Simulation summary

α-PbO2-type stannic oxide (Pbcn, no. 60); GGA-PBEsol (remark: doubtful); static permittivity: 12.9; vs lab value: SnO2 (P42/mnm): static permittivity 12.5